Calculations on elpasolite CrKRb2F6 with HSE06 yield a largest absolute integrated magnetization in any Cr atomic sphere of 2.43 μB. Calculations on La5As2O10Cl [C2/m, monoclinic] with r²SCAN yield an average partial charge on lanthanum by Bader partitioning of 2.17 e, an average partial charge on arsenic by Bader partitioning of 1.71 e, an average partial charge on oxygen by Bader partitioning of -1.34 e and an average partial charge on chlorine by Bader partitioning of -0.82 e.